formula & symmetry & case & functional & result & measured \\
\hline
Au$_3$CuIn$_2$ intermetallic & No. 99 & $\mathrm{Pb_{In}}$ (next to 6 Au and 4 Cu), substituted fraction x = 1/8 & r²SCAN+SOC & electronic density of states near the Fermi level (within about 0.4 eV) 0.310 states/eV per atom & - \\
Ca5 Ge3 H1 & No. 69 & - & r²SCAN+SOC & electronic density of states near the Fermi level (within about 0.4 eV) 0.470 states/eV per atom & - \\
Zr$_3$Al$_2$ intermetallic & No. 136 & (100) slab, 3.8 Å thin film & PBEsol & calculated bandgap 0.0 eV & bulk Zr3Al2 (P42/mnm): band gap 0 eV (metallic, no gap) \\
dilithium oxide & - & film, in (311) orientation,, about 14 Å thick, with sodium in place of the outermost lithium & PBEsol & ⟨d$_{NN}$⟩ 1.919 Å; thickness t measured between outermost atomic centres 13.81 Å; shortest interatomic distance between a substituted site and the remainder of the film 2.094 Å & - \\